Calculated properties

* EuPuF6 (space group R-3m): r2SCAN+U reflectivity for light of wavelength 450 nm 3 %, reflectivity for light of wavelength 550 nm 4 %, reflectivity for light of wavelength 633 nm 2 %, reflectivity for light of wavelength 650 nm 3 %